First-principles data

We ran DFT-r2SCAN on tetragonal MnFe2GeH (P4/mmm) and found that its magnetisation μ0M is 1.76 T and its spin polarisation at the Fermi level is 17 %.

When Y4Sc3 (I4/mmm) is calculated with DFT-r2SCAN, the magnetisation μ0M is 0.036 T and the spin polarisation at the Fermi level is 22 %.

We ran DFT-r2SCAN on RhH (Fm-3m) and found that its magnetisation μ0M is 0.52 T and its spin polarisation at the Fermi level is -43 %.

We ran DFT-r2SCAN on tetragonal MnNi2Pd9 (P4/mmm) and found that its magnetisation μ0M is 0.64 T and its spin polarisation at the Fermi level is -67 %.

We ran DFT-r2SCAN on BaPuF6 (Fm-3m) and found that its magnetisation μ0M is 0.22 T.

We ran r2SCAN+rVV10 on Cs3CuBr5 (Ibam) and found that its magnetisation μ0M is 0.034 T.

We ran r2SCAN+rVV10 on monoclinic K2CrPu2Se6 (C2/m) and found that its magnetisation μ0M is 0.43 T and its spin polarisation at the Fermi level is 100 %.

We ran r2SCAN+U on tetragonal LiPbWF8 (I-4) and found that its magnetisation μ0M is 0.078 T.